Calculated properties

B2CaMnO6 in R-3
functional: r²SCAN
net spin moment: 0.30 μB per atom

ordered Hf0.5Zr0.25Ti0.25O2 in P-4m2, +2.4% (001) biaxial strain, out-of-plane dimension fixed
functional: PBE0
calculated minimum direct energy gap: 4.666 eV

Ni2O4Zn spinel, (111) biaxial strain, ε = +1%
functional: PBEsol
net spin moment: 0.28 μB per atom

InSc2N3 in Immm
functional: LDA
calculated minimum direct energy gap: 1.531 eV